Calculated properties

We ran DFT-PBEsol on a neutral Sc vacancy (site 2 of 3) in YSc3InN5 (Imm2) (30-atom cell) and found that its calculated widest gap in the density of states around E_F is 1.152 eV and its calculated occupied-unoccupied gap is 0.000 eV.

When P substituting for Ge in GeSi7 (Pm) (1 in 4) is calculated with DFT-PBE, the calculated widest gap in the density of states around E_F is 0.365 eV and the calculated occupied-unoccupied gap is 0.000 eV.